Computed values

amorphous In-Zn-O with In:Zn = 2:1, In atom (bonded to 5 O; 3.81 Å from the defect) at an O vacancy (charge 0; the missing O was bonded to 3 In and 1 Zn; nearest metals In at 1.7 Å, In at 2.2 Å, Zn at 2.3 Å, In at 2.7 Å and Zn at 3.4 Å)
functional: LAK on r²SCAN geometries
remark: such values missed their lab check, which had only other elements; a learned potential made the glass; it may ionize in a larger cell
¹¹⁵In C_Q: -135 MHz

amorphous indium gallium zinc oxide with an atomic ratio of In:Ga:Zn = 10:1:1, In atom (bonded to 5 O at 2.06 to 2.45 Å), defect-free, melt-quenched sample 6
functional: HSE06 on r²SCAN geometries
remark: such values missed their lab check, which had only other elements; a learned potential made the glass
¹¹⁵In C_Q: 159 MHz